Relaxed structures from a DFT study of Sb on As's site at the As core of the perfect 60° dislocation in GaAs (F-43m)

They can include metastable forms and reference structures, such as a clean host or a free molecule. Learned potentials proposed many of the starting structures, and made any amorphous part.

The defect in the dipole's cell (As287Ga288Sb, charge -2), relaxed in r2SCAN:
576
Lattice="18.9511 -19.7375 -0.8986 22.6495 19.7375 0.508 0 0 16.0337" pbc="T T T"
As 24.82 -0.429 -0.233
As 23.015 -3.706 0.004
Ga 18.336 -2.878 -0.005
Ga 25.323 -2.868 0.004
Ga 23.181 -6.167 0.136
As 16.1 -3.753 0.083
As 20.642 -16.859 0.206
Ga 23.019 -16.021 0.205
As 23.187 -13.556 0.232
As 25.606 -10.274 0.227
Ga 20.927 -9.45 0.218
As 20.874 -6.99 0.158
As 27.958 -6.919 0.202
Ga 16.267 -6.193 0.221
As 30.343 -3.434 0.177
Ga 16.12 -16.033 0.265
As 16.277 -13.579 0.324
Ga 25.551 -12.764 0.251
Ga 18.579 -12.739 0.263
As 18.623 -10.283 0.263
Ga 27.953 -9.435 0.271
Ga 30.301 -5.981 0.281
Ga 14.068 -9.481 0.384
As 14.011 -7.059 0.388
Ga 11.642 -3.014 0.417
As 11.128 -0.64 0.379
As 11.786 -10.294 0.512
Ga 32.877 -2.736 0.498
Ga 9.476 -6.374 0.623
As 7.162 -7.051 0.728
As 9.471 -3.994 0.747
As 40.431 -0.434 0.66
As 33.521 -0.317 0.722
Ga 35.922 0.441 0.676
As 36.465 2.867 0.834
Ga 5.153 -2.877 0.877
Ga 1.195 0.444 1.047
Ga 32.133 3.962 1.01
Ga 34.442 7.036 0.961
As 5.663 -0.466 1.069
Ga 8.078 0.197 1.055
Sb 8.865 2.727 1.133
As 32.129 6.354 1.065
As 29.895 3.114 1.167
Ga 29.814 10.279 1.168
Ga 11.493 3.491 1.287
As 11.344 6.027 1.257
Ga 13.669 6.948 1.337
Ga 27.561 7.08 1.255
As 13.668 9.46 1.281
As 27.521 9.499 1.267
Ga 25.325 13.585 1.346
Ga 25.452 3.742 1.413
As 18.411 6.152 1.414
As 25.314 6.189 1.358
Ga 20.715 6.982 1.41
As 20.671 9.443 1.382
Ga 16.01 10.281 1.355
Ga 22.973 10.281 1.357
As 23.024 12.737 1.385
As 16.068 12.765 1.358
Ga 18.425 13.561 1.401
As 25.491 16.034 1.423
As 14.449 -0.542 1.548
As 16.267 2.837 1.473
As 23.215 2.861 1.508
Ga 18.566 3.687 1.499
As 18.625 16.023 1.459
Ga 20.994 16.867 1.47
As 21.362 -0.439 1.748
Ga 16.678 0.389 1.67
Ga 23.619 0.42 1.731
As 28.273 -0.355 1.773
As 19.519 -3.715 2.02
Ga 21.796 -2.879 1.98
Ga 30.282 0.882 2.025
As 26.606 -3.653 2.05
Ga 14.933 -2.928 2.071
Ga 28.955 -2.762 2.116
Ga 19.531 -16.022 2.219
Ga 22.038 -12.732 2.24
As 22.092 -10.267 2.225
Ga 24.423 -9.448 2.221
As 17.42 -7.012 2.225
As 24.388 -6.974 2.156
Ga 19.698 -6.169 2.155
Ga 26.717 -6.131 2.181
As 17.199 -16.881 2.255
As 19.709 -13.563 2.259
Ga 15.178 -12.731 2.343
As 29.121 -10.314 2.294
Ga 17.482 -9.459 2.273
As 31.478 -6.883 2.314
As 15.198 -10.296 2.373
Ga 12.87 -6.266 2.41
As 12.75 -3.853 2.397
Ga 10.64 -9.527 2.539
Ga 33.855 -6.116 2.458
As 34.022 -3.637 2.506
As 10.616 -7.13 2.599
Ga 36.452 -2.862 2.571
As 36.984 -0.433 2.67
Ga 39.354 0.421 2.673
Ga 6.071 -6.214 2.758
Ga 8.459 -3.125 2.807
Ga 32.571 0.715 2.766
As 6.152 -3.785 2.858
Ga 35.458 3.78 2.859
As 35.539 6.205 2.943
As 2.265 -0.412 3.047
As 33.167 3.076 2.982
As 9.035 -0.765 3.108
Ga 4.639 0.438 3.084
As 5.176 2.869 3.119
Ga 30.994 7.113 3.094
As 30.965 9.515 3.15
Ga 7.599 3.66 3.229
Ga 28.765 3.908 3.186
As 7.752 6.139 3.179
As 28.714 6.317 3.243
Ga 10.145 6.896 3.242
As 12.714 2.711 3.342
Ga 12.491 10.329 3.266
Ga 26.392 10.307 3.288
As 26.422 12.741 3.334
Ga 13.154 0.235 3.435
As 26.6 2.915 3.421
Ga 15.019 3.642 3.448
As 14.888 6.127 3.365
As 21.885 6.159 3.418
Ga 17.213 6.97 3.406
Ga 24.163 7.007 3.367
As 17.184 9.446 3.368
As 24.113 9.456 3.353
Ga 19.511 10.266 3.387
As 19.573 12.731 3.402
Ga 21.899 13.567 3.4
Ga 24.427 16.892 3.445
As 19.773 2.858 3.527
Ga 22.047 3.702 3.498
As 22.095 16.025 3.464
As 17.899 -0.445 3.72
Ga 20.16 0.411 3.713
Ga 27.047 0.496 3.728
As 24.819 -0.429 3.776
As 23.015 -3.706 4.012
Ga 18.336 -2.878 4.003
Ga 25.322 -2.868 4.012
Ga 23.181 -6.167 4.144
As 16.1 -3.753 4.093
As 20.629 -16.858 4.221
Ga 23 -16.022 4.224
As 23.187 -13.555 4.244
As 25.603 -10.26 4.242
Ga 20.927 -9.45 4.227
As 20.873 -6.99 4.166
As 27.959 -6.917 4.211
Ga 16.267 -6.193 4.229
As 30.344 -3.434 4.185
Ga 16.12 -16.034 4.273
As 16.276 -13.579 4.332
Ga 18.578 -12.739 4.271
Ga 25.547 -12.743 4.271
As 18.623 -10.283 4.271
Ga 27.954 -9.432 4.28
Ga 30.301 -5.981 4.29
Ga 14.068 -9.481 4.393
As 14.012 -7.059 4.396
Ga 11.647 -3.023 4.424
As 11.136 -0.651 4.385
As 11.786 -10.294 4.52
Ga 32.878 -2.737 4.506
Ga 9.479 -6.385 4.635
As 7.162 -7.053 4.737
As 40.429 -0.435 4.67
As 33.521 -0.317 4.73
Ga 35.922 0.44 4.684
As 9.48 -4.007 4.763
As 36.465 2.866 4.842
Ga 5.166 -2.859 4.888
Ga 32.133 3.962 5.018
Ga 34.442 7.036 4.97
As 5.706 -0.443 5.083
Ga 8.129 0.33 5.077
Ga 1.191 0.443 5.058
As 32.129 6.354 5.073
As 8.815 2.743 5.176
As 29.895 3.114 5.175
Ga 29.814 10.277 5.177
Ga 11.362 3.458 5.29
As 11.319 6.006 5.266
Ga 13.657 6.928 5.346
Ga 27.562 7.079 5.264
As 13.66 9.447 5.289
As 27.521 9.499 5.276
Ga 25.452 3.741 5.421
As 18.411 6.153 5.423
As 25.315 6.188 5.367
Ga 20.715 6.983 5.419
As 20.672 9.444 5.391
Ga 16.003 10.274 5.363
Ga 22.974 10.283 5.366
As 23.027 12.739 5.394
As 16.065 12.76 5.367
Ga 18.422 13.559 5.41
Ga 25.329 13.591 5.355
As 25.5 16.042 5.433
As 16.27 2.836 5.489
As 23.216 2.861 5.517
Ga 18.568 3.688 5.511
As 18.624 16.022 5.468
Ga 20.992 16.867 5.479
As 14.447 -0.542 5.559
Ga 16.678 0.387 5.679
Ga 23.619 0.42 5.739
As 21.362 -0.439 5.756
As 28.273 -0.354 5.781
As 19.519 -3.714 6.029
Ga 21.796 -2.878 5.988
Ga 30.282 0.883 6.034
As 26.606 -3.652 6.058
Ga 14.934 -2.928 6.08
Ga 28.955 -2.761 6.125
Ga 19.523 -16.021 6.232
Ga 22.036 -12.73 6.248
As 22.091 -10.265 6.234
Ga 24.42 -9.442 6.234
As 17.42 -7.012 6.233
As 24.387 -6.969 6.166
Ga 19.698 -6.168 6.163
Ga 26.716 -6.13 6.19
As 17.193 -16.881 6.266
As 19.706 -13.562 6.269
As 29.119 -10.316 6.303
Ga 17.482 -9.458 6.281
As 31.477 -6.885 6.322
Ga 15.178 -12.731 6.351
As 15.198 -10.296 6.381
Ga 12.871 -6.267 6.42
As 12.752 -3.854 6.408
Ga 33.854 -6.118 6.466
As 34.021 -3.639 6.515
Ga 10.642 -9.53 6.55
As 10.618 -7.133 6.611
Ga 36.451 -2.863 6.58
As 36.982 -0.433 6.679
Ga 39.352 0.42 6.683
Ga 6.074 -6.208 6.766
Ga 8.462 -3.1 6.8
Ga 32.57 0.715 6.774
As 6.159 -3.777 6.865
Ga 35.457 3.779 6.867
As 33.167 3.076 6.99
As 35.539 6.204 6.951
As 9.046 -0.732 7.102
As 2.269 -0.413 7.054
Ga 4.644 0.438 7.084
As 5.197 2.865 7.114
Ga 30.994 7.112 7.103
Ga 7.646 3.619 7.163
Ga 28.767 3.908 7.194
As 7.758 6.113 7.171
Ga 10.138 6.894 7.248
As 30.966 9.514 7.159
As 12.676 2.706 7.329
As 28.714 6.317 7.251
Ga 12.489 10.326 7.274
Ga 26.394 10.309 7.296
As 26.425 12.745 7.342
Ga 13.149 0.237 7.444
As 26.602 2.914 7.43
Ga 14.994 3.638 7.445
As 14.882 6.122 7.373
As 21.886 6.16 7.427
Ga 17.209 6.967 7.414
Ga 24.164 7.008 7.375
As 17.182 9.443 7.375
As 24.114 9.458 7.362
Ga 19.509 10.264 7.395
As 19.572 12.729 7.41
Ga 21.898 13.567 7.408
As 19.774 2.858 7.537
Ga 22.048 3.703 7.507
As 22.096 16.024 7.472
Ga 24.428 16.892 7.452
As 17.899 -0.445 7.73
Ga 20.16 0.411 7.722
Ga 27.048 0.495 7.736
As 24.82 -0.429 7.784
As 23.014 -3.702 8.021
Ga 18.337 -2.878 8.012
Ga 25.323 -2.867 8.02
As 16.101 -3.753 8.101
As 20.638 -16.859 8.223
Ga 23.015 -16.025 8.221
As 23.187 -13.558 8.249
As 25.604 -10.272 8.243
Ga 20.925 -9.448 8.235
As 20.873 -6.988 8.175
As 27.958 -6.919 8.219
Ga 16.268 -6.193 8.238
Ga 23.179 -6.163 8.153
As 30.343 -3.435 8.193
Ga 16.115 -16.033 8.282
As 16.274 -13.578 8.341
Ga 25.552 -12.762 8.268
Ga 18.576 -12.737 8.28
As 18.621 -10.282 8.28
Ga 27.952 -9.435 8.287
Ga 30.3 -5.982 8.297
Ga 14.069 -9.483 8.402
As 14.013 -7.06 8.405
Ga 11.645 -3.019 8.432
As 11.137 -0.646 8.4
As 11.788 -10.298 8.529
Ga 32.876 -2.736 8.515
Ga 9.475 -6.373 8.639
As 7.162 -7.051 8.745
As 40.43 -0.435 8.677
As 33.519 -0.317 8.739
Ga 35.92 0.441 8.693
As 9.472 -3.991 8.762
Ga 5.168 -2.856 8.895
As 36.461 2.866 8.851
Ga 32.133 3.961 9.027
Ga 34.443 7.033 8.978
As 5.706 -0.441 9.088
Ga 8.131 0.327 9.085
Ga 1.194 0.443 9.063
As 32.13 6.353 9.082
As 8.822 2.738 9.152
As 29.896 3.113 9.184
Ga 29.815 10.279 9.185
Ga 11.36 3.452 9.296
As 11.317 6.002 9.272
Ga 27.562 7.08 9.272
As 13.659 9.446 9.297
As 27.522 9.5 9.284
Ga 25.454 3.742 9.429
As 18.409 6.152 9.431
As 25.316 6.189 9.375
Ga 13.652 6.926 9.354
Ga 20.714 6.982 9.427
As 20.671 9.444 9.399
Ga 16.003 10.273 9.371
Ga 22.974 10.283 9.374
As 23.027 12.739 9.402
As 16.064 12.759 9.375
Ga 18.422 13.558 9.418
Ga 25.329 13.592 9.363
As 25.502 16.043 9.44
As 16.259 2.835 9.489
As 23.218 2.861 9.524
Ga 18.561 3.686 9.516
As 18.624 16.021 9.476
Ga 20.993 16.866 9.487
As 14.446 -0.542 9.567
Ga 16.677 0.387 9.688
Ga 23.62 0.42 9.748
As 21.363 -0.439 9.765
As 28.273 -0.355 9.79
As 19.52 -3.715 10.038
Ga 21.796 -2.878 9.998
Ga 30.282 0.882 10.043
As 26.606 -3.653 10.067
Ga 14.933 -2.927 10.088
Ga 28.955 -2.762 10.132
Ga 19.525 -16.021 10.232
As 22.091 -10.265 10.24
Ga 24.419 -9.441 10.233
As 17.42 -7.012 10.242
As 24.387 -6.969 10.17
Ga 19.698 -6.169 10.172
Ga 26.716 -6.13 10.198
As 17.194 -16.881 10.271
As 19.706 -13.562 10.275
Ga 22.036 -12.731 10.252
As 29.12 -10.316 10.31
Ga 17.482 -9.458 10.291
As 31.477 -6.886 10.33
Ga 15.178 -12.731 10.361
As 15.198 -10.296 10.391
Ga 12.871 -6.266 10.427
As 12.751 -3.853 10.414
Ga 33.854 -6.118 10.474
As 34.022 -3.639 10.523
Ga 10.641 -9.529 10.554
As 10.618 -7.132 10.611
Ga 36.451 -2.863 10.587
As 36.982 -0.433 10.686
Ga 39.352 0.42 10.689
Ga 6.074 -6.208 10.774
Ga 8.459 -3.098 10.807
Ga 32.57 0.715 10.784
As 6.157 -3.777 10.873
Ga 35.457 3.779 10.878
As 33.167 3.076 11
As 35.539 6.204 10.961
As 9.041 -0.731 11.114
As 2.269 -0.413 11.06
Ga 4.643 0.438 11.088
As 5.196 2.864 11.119
Ga 7.646 3.618 11.136
Ga 30.994 7.112 11.111
Ga 28.767 3.907 11.203
As 7.757 6.112 11.175
As 30.966 9.514 11.166
As 12.676 2.705 11.336
As 28.715 6.317 11.259
Ga 10.138 6.894 11.254
Ga 12.489 10.326 11.282
Ga 26.394 10.31 11.304
As 26.601 2.915 11.439
As 14.882 6.122 11.381
As 21.887 6.16 11.434
Ga 17.21 6.967 11.422
Ga 24.164 7.008 11.383
As 17.182 9.443 11.384
As 24.114 9.458 11.37
Ga 19.509 10.265 11.403
As 19.572 12.729 11.419
As 26.425 12.745 11.35
Ga 21.899 13.567 11.416
Ga 13.149 0.236 11.453
As 19.777 2.858 11.539
Ga 14.994 3.637 11.451
Ga 22.049 3.703 11.513
As 22.097 16.024 11.48
Ga 24.429 16.892 11.459
As 17.9 -0.445 11.737
Ga 20.161 0.411 11.73
Ga 27.047 0.496 11.745
As 24.82 -0.429 11.793
As 23.015 -3.706 12.029
Ga 18.336 -2.878 12.021
Ga 25.323 -2.868 12.029
As 16.1 -3.753 12.11
As 20.631 -16.858 12.226
Ga 23.002 -16.023 12.22
As 25.602 -10.259 12.245
Ga 20.927 -9.45 12.243
As 20.874 -6.99 12.184
As 27.958 -6.918 12.227
Ga 16.267 -6.193 12.247
Ga 23.181 -6.167 12.162
As 30.343 -3.434 12.202
Ga 16.12 -16.034 12.291
As 23.187 -13.556 12.254
Ga 18.578 -12.739 12.288
Ga 25.547 -12.742 12.263
As 18.623 -10.283 12.289
Ga 27.954 -9.433 12.294
Ga 30.301 -5.981 12.305
As 16.276 -13.579 12.35
Ga 14.067 -9.481 12.41
As 14.011 -7.058 12.414
Ga 11.645 -3.02 12.439
As 11.134 -0.647 12.407
As 11.785 -10.293 12.537
Ga 32.878 -2.737 12.523
Ga 9.478 -6.384 12.641
As 40.428 -0.434 12.684
As 33.521 -0.318 12.747
Ga 35.922 0.44 12.701
As 7.162 -7.053 12.752
As 9.477 -4.005 12.757
Ga 5.166 -2.86 12.904
As 36.465 2.865 12.86
Ga 32.132 3.962 13.036
Ga 34.442 7.037 12.987
As 5.702 -0.444 13.093
Ga 8.121 0.331 13.094
Ga 1.191 0.443 13.068
As 8.816 2.742 13.129
As 32.129 6.354 13.091
As 29.895 3.114 13.193
Ga 29.814 10.277 13.193
Ga 11.364 3.457 13.304
As 11.32 6.005 13.278
Ga 27.562 7.079 13.28
As 13.66 9.447 13.306
As 27.521 9.498 13.292
Ga 25.452 3.741 13.438
As 18.412 6.153 13.438
As 25.315 6.188 13.383
Ga 13.657 6.928 13.363
Ga 20.716 6.983 13.434
As 20.672 9.445 13.407
Ga 16.004 10.274 13.38
Ga 22.975 10.283 13.382
As 23.027 12.739 13.41
As 16.065 12.76 13.383
Ga 18.423 13.559 13.426
Ga 25.329 13.591 13.371
As 25.5 16.042 13.448
As 16.275 2.836 13.488
As 23.216 2.861 13.533
Ga 18.571 3.687 13.519
As 18.624 16.022 13.484
Ga 20.992 16.866 13.494
As 14.447 -0.541 13.575
Ga 16.678 0.387 13.695
As 21.363 -0.439 13.773
As 28.273 -0.354 13.798
Ga 23.619 0.42 13.756
As 19.52 -3.715 14.046
Ga 21.796 -2.879 14.005
As 26.606 -3.653 14.076
Ga 14.932 -2.926 14.096
Ga 28.955 -2.761 14.142
Ga 30.282 0.883 14.052
Ga 19.531 -16.022 14.245
As 22.092 -10.267 14.249
Ga 24.423 -9.448 14.247
As 24.388 -6.974 14.182
Ga 19.698 -6.169 14.18
Ga 26.717 -6.131 14.207
As 17.199 -16.882 14.281
As 19.709 -13.563 14.284
Ga 22.038 -12.732 14.261
As 29.121 -10.314 14.319
Ga 17.482 -9.459 14.298
As 17.42 -7.013 14.25
As 31.478 -6.883 14.339
Ga 15.178 -12.731 14.369
As 15.198 -10.296 14.398
Ga 12.869 -6.263 14.436
As 12.748 -3.85 14.425
Ga 33.855 -6.117 14.483
As 34.022 -3.637 14.532
Ga 10.64 -9.525 14.565
As 10.615 -7.127 14.623
Ga 36.452 -2.863 14.596
As 36.984 -0.433 14.695
Ga 39.354 0.421 14.699
Ga 6.072 -6.211 14.781
Ga 8.468 -3.126 14.802
Ga 32.571 0.716 14.791
As 6.158 -3.782 14.88
Ga 35.458 3.78 14.885
As 33.167 3.077 15.007
As 35.539 6.205 14.969
As 9.048 -0.769 15.096
As 2.264 -0.412 15.067
Ga 4.637 0.437 15.089
As 5.178 2.869 15.115
Ga 7.599 3.663 15.066
Ga 30.994 7.113 15.12
Ga 28.766 3.908 15.212
As 7.751 6.141 15.166
As 30.965 9.515 15.175
As 12.719 2.713 15.33
As 28.714 6.318 15.268
Ga 10.145 6.896 15.26
Ga 12.491 10.329 15.29
Ga 26.393 10.308 15.312
As 26.6 2.914 15.447
Ga 15.023 3.641 15.449
As 14.889 6.126 15.389
As 21.886 6.16 15.443
Ga 17.214 6.97 15.43
Ga 24.164 7.007 15.391
As 17.185 9.446 15.392
As 24.113 9.457 15.378
Ga 19.511 10.266 15.411
As 19.573 12.731 15.427
As 26.423 12.742 15.358
Ga 21.899 13.567 15.424
Ga 13.151 0.237 15.462
Ga 22.047 3.703 15.523
As 22.095 16.025 15.488
Ga 24.427 16.892 15.467
As 19.773 2.858 15.55
As 17.9 -0.445 15.746
Ga 20.16 0.412 15.738
Ga 27.047 0.495 15.753
